DFT results

## (-111) facet of monoclinic HfO2 bearing 2.3 terminal and 2.3 bridging hydroxyl (OH) groups per square nanometer, reaction Ru(tmm)(CO)3 → Ru(tmm)(CO)2* + CO (Ru(tmm)(CO)3 = tricarbonyl(trimethylenemethane)ruthenium), in-plane cell area 1.31 nm²
rev-vdW-DF2//r²SCAN+rVV10 results
remark: not checked against measurements
reaction energy (from the separated reactants to the adsorbed products): 0.53 eV
reaction energy (from the separated reactants to the separated products): 0.69 eV
desorption energy of the gaseous product: 0.16 eV